First-principles data

## TaNbW2S4Se4 [Pm], 1 + 1 superlattice
PBE+D3(BJ) results
density of states within about 0.4 eV of the Fermi level: 0.438 states/eV per atom